Calculated properties

r²SCAN predicts that Ti6TaBi (Amm2) has a bulk modulus of 111 GPa.
r²SCAN predicts that tetragonal CaPt₂TiZn (I4̄m2) has a bulk modulus of 113 GPa.
r²SCAN gives Ba3PtAl10O20 (C2/m) a bulk modulus of 132 GPa.
r²SCAN gives LaPt4Si12 (Im-3) a bulk modulus of 142 GPa.
r2SCAN+rVV10 gives Zn2SnSe4 (I-4) a bulk modulus of 43 GPa.
r²SCAN gives tetragonal AgBi₂O₄ (P4/ncc) a bulk modulus of 43 GPa.
r2SCAN+rVV10 gives monoclinic NbTe₄Ti (P2/m) a bulk modulus of 33 GPa.
r²SCAN predicts that tetragonal B₄LuRu₄ (I4₁/acd) has a bulk modulus of 262 GPa.
r²SCAN predicts that rhombohedral Cu₃SeTe₃V (R3m) has a bulk modulus of 36 GPa.
r²SCAN predicts that Sc3MgN (Pm-3m) has a bulk modulus of 96 GPa.
r²SCAN predicts that trigonal BaCaF₆Mg (P3̄1c) has a bulk modulus of 58 GPa.
r²SCAN gives tetragonal IrMn₄Zr₅ (P4/mmm) a bulk modulus of 97 GPa.
r2SCAN+rVV10 gives RbYMgTe3 (Cmcm) a bulk modulus of 22 GPa.
r2SCAN+U gives trigonal NiO₆U₂ (P321) a bulk modulus of 150 GPa.
r²SCAN predicts that La2Pd2Cu (Immm) has a bulk modulus of 83 GPa.
r²SCAN predicts that orthorhombic LaO₁₂Y₇ (I2₁2₁2₁) has a bulk modulus of 144 GPa.
r²SCAN predicts that rhombohedral AsLa₂Pd₆ (R3̄m) has a bulk modulus of 120 GPa.
r²SCAN predicts that tetragonal FeNb₄Ni (P4/mcc) has a bulk modulus of 189 GPa.
r²SCAN predicts that hexagonal CeNiZn (P6̄2m) has a bulk modulus of 86 GPa.
r2SCAN+U predicts that triclinic Fe₅NbO₂₄P₆ (P1) has a bulk modulus of 136 GPa.
r²SCAN gives y-O₇Si₂Y₂ a bulk modulus of 126 GPa. Experiment gives O7Si2Y2 (γ, P21/c) a bulk modulus of 112 GPa (ceramic).
r²SCAN predicts that tetragonal Au₄BaIn₂ (I4/mmm) has a bulk modulus of 74 GPa.
r²SCAN predicts that orthorhombic Al₉Mg₂Sr₃ (Immm) has a bulk modulus of 52 GPa.
r²SCAN gives tetragonal CuIn₅Sc (P4/mmm) a bulk modulus of 66 GPa.
r²SCAN predicts that trigonal AlCu₄SiSr₂ (P3̄m1) has a bulk modulus of 64 GPa.
r2SCAN+rVV10 predicts that Ba4Pd (P2/m) has a bulk modulus of 11 GPa.
r2SCAN+rVV10 predicts that monoclinic As₄Ba₃Mg₂ (C2/m) has a bulk modulus of 44 GPa.
r²SCAN gives SrMn2P2 (I4/mmm) a bulk modulus of 56 GPa.
r²SCAN predicts that Sm3Mn4Sn4 (Immm) has a bulk modulus of 72 GPa.
r²SCAN predicts that tetragonal Ge₂LuMn₂ (I4/mmm) has a bulk modulus of 82 GPa.
r²SCAN predicts that hexagonal AuIr₂La₃Mg₃ (P6̄2m) has a bulk modulus of 77 GPa.
r²SCAN gives triclinic AgScCr₂O₈·2H₂O (P1̄) a bulk modulus of 52 GPa.